First-principles data

Formula  System  Functional  Remark  Result
silicon dangling bond (three carbon neighbors) with added bromine near the interface between SiO₂ and the polar faces of 4H-SiC  0.8 Å inside 4H-SiC from interface 1, SiO₂/4H-SiC on the (0001) Si face  HSE06  one site in one model; the site was built around H, so may be tight; a lower structure may be missing; its depth differs with its charge; not checked against measurements  passivation energy (negative if exothermic) relative to molecular Br₂, for EF at the 4H-SiC mid-gap -0.46 eV; passivation reaction energy (negative if exothermic) from HBr, releasing 1/2 H₂, Fermi level at mid-gap of 4H-SiC 0.08 eV
a Si dangling bond (backed by two O and one Si) with added Br near the interface of SiO2 on Si(001) (model 2)  0.9 Å into the amorphous SiO2 from interface 1  HSE06  one site in one model; the defect moves or rebonds away from this site; the site was built around H, so may be tight; a lower structure may be missing; its depth differs with its charge; not checked against measurements  passivation energy relative to Br₂ molecules (negative if exothermic) with the Fermi level at Si midgap -1.23 eV; energy change on passivation by HBr, giving off 1/2 H₂, with the Fermi level at the centre of the silicon band gap (negative if energy is released) -0.69 eV